Simulation summary

SnSe, freestanding sheet
functional: PBEsol
remark: without LO-TO splitting
top optical phonon: 199 cm-1

Pb4SrTe2Se3 [#8]
functional: PET-OMat-S (machine-learned potential)
energy of formation: -0.77 eV/atom